Computed values

Task: estimate the r²SCAN with HSE06 band edges result for a nitrogen atom occupying an oxygen lattice site (N_O) in rhombohedral ErKO2 (R-3m) (remark: 4f levels left out).
Answer: acceptor ionization energy (0/-1) 2.47 eV and (0/-1) defect level below the bottom of the conduction band 3.17 eV

Q: What does HSE06 give for an oxygen–rhenium defect pair (O_S–Re_W) in 2H-S2W?
A: The (+1/0) defect level above the top of the valence band is 0.98 eV and the donor ionization energy (+1/0) is 0.53 eV.

Q: What does r²SCAN+rVV10 with HSE06 band edges give for Br on Te's site in Bi3SbTe6 (R-3m) (site 3a at 0 0 0)?
A: The (+1/0) defect level above the top of the valence band is 0.71 eV and the donor ionization energy (+1/0) is 0.00 eV.

Task: estimate the DD-RSH-CAM result for a vacancy on the oxygen sublattice (V_O) in orthorhombic-I HfO2 (Pbca) (site 8c at 0.0 0.02 0.74) (remark: further charges may be stable).
Answer: (-1/-2) defect level above the top of the valence band 6.42 eV and (-1/-2) defect level below the bottom of the conduction band 0.57 eV

Q: What does DD-RSH-CAM give for a carbon atom occupying a nitrogen lattice site (C_N) in orthorhombic GaMg2N4Sb (Pmn2_1) (site 4b at 0.25 0.18 0.61)?
A: The acceptor ionization energy (0/-1) is 2.27 eV and the (0/-1) defect level below the bottom of the conduction band is 0.96 eV.

Q: What does HSE06 give for a sulfur antisite on the thallium site (S_Tl) in monoclinic BS3Tl3 (P2_1/m) (site 4f at 0.28 0.55 0.67) (remark: further charges may be stable)?
A: The (+1/0) defect level above the top of the valence band is 1.16 eV and the donor ionization energy (+1/0) is 0.60 eV.

Task: estimate the HSE06 result for interstitial H in CaGaO(BO3) (Ccc2).
Answer: (+1/-1) defect level above the top of the valence band 4.49 eV and (+1/-1) defect level below the bottom of the conduction band 1.36 eV

Q: What does HSE06 give for In vacancy in Ba2BiInS5 (Cmc21) (remark: further charges may be stable)?
A: The (+3/+1) defect level above the top of the valence band is 0.54 eV, the (+3/+1) defect level below the bottom of the conduction band is 1.73 eV, the (+1/-1) defect level above the top of the valence band is 1.04 eV, the (+1/-1) defect level below the bottom of the conduction band is 1.23 eV, the (-1/-3) defect level above the top of the valence band is 1.39 eV and the (-1/-3) defect level below the bottom of the conduction band is 0.88 eV.

Task: estimate the HSE06 result for interstitial H in Mg2(BO3)F (Pnma).
Answer: (+1/-1) defect level above the top of the valence band 4.17 eV and (+1/-1) defect level below the bottom of the conduction band 2.37 eV

Q: What does HSE06 give for a niobium atom occupying a tungsten lattice site (Nb_W) in rhombohedral N3ScW (R3c)?
A: The (+3/-1) defect level above the top of the valence band is 1.05 eV and the (+3/-1) defect level below the bottom of the conduction band is 1.39 eV.

Task: estimate the HSE06 result for a native strontium interstitial (Sr_i) in orthorhombic O4SrTe (Pbcn) (remark: further charges may be stable).
Answer: (+2/0) defect level above the top of the valence band 3.18 eV and (+2/0) defect level below the bottom of the conduction band 1.14 eV

Q: What does PBE0 give for a beryllium–carbon defect pair (Be_Al–C_N) in wurtzite AlN (P6_3mc) (remark: Be_Al–C_N(+6) can rearrange into a lower defect; Be_Al–C_N(+6) may not be converged; Be_Al–C_N(+4) may not be converged)?
A: The (+6/+4) defect level above the top of the valence band is 0.50 eV.